DFT results

Q: What does r²SCAN give for the (11-22)[1-100] symmetric tilt grain boundary in hcp Ru (cutoff 450 eV, 44-site bicrystal, shortest transverse dimension 4.7 Å, GBs spaced 13 Å, strained in tension along the normal at 0 K with transverse lattice vectors frozen) (remark: not checked against measurements; a rearranged structure's, as it gave way in part first, so it may depend much on the loading steps; usually a few % past an instability)?
A: The ideal tensile strength σ_max (peak normal stress) is 37.6 GPa.